Within MACE-MPA-0 (machine-learned potential), Al2 As3 In6 Sb5 (#5) is found to have a formation energy of -0.18 eV per atom.

Within PBEsol, zirconium sulfocarbide MAX phase is found to have a density of states within about 0.4 eV of the Fermi level of 0.219 states/eV per atom.

Within vdW-DF-cx, Ti3 W1 (#225) is found to have a density of states within about 0.4 eV of the Fermi level of 1.790 states/eV per atom.

A sheet of Mo3Se2STe3 was studied in PBEsol, where its calculated band gap equals 1.38 eV.